trigonal KSnVCl6 (space group P312) / r²SCAN+U+rVV10 shifted to the HSE06 gap / refractive index at 589 nm (across c) 1.20 / refractive index at 589 nm (along c) 1.85
Rb2KCdBr5 (space group I4/mcm) / r²SCAN+rVV10 shifted to the HSE06 gap / refractive index at 589 nm (across c) 1.76 / refractive index at 589 nm (along c) 1.77